Computed values

Within HSE06-D3(BJ)//r2SCAN+rVV10, the reaction O-AlEt2* + N2O → O-AlEt(OEt)* + N2 (oxidant's insertion; following O-H* + AlEt3 → O-AlEt2* + C2H6; the grafted Al is bonded to one O and one OH of the surface) on (101)-oriented alpha-cristobalite SiO2 with a silanol number of 4.9 OH/nm2 (all single silanols) (1.63 nm² cell) is found to have a lowest unoccupied orbital energy of the slab on the vacuum scale after the step, once any gaseous product has left of -1.34 eV.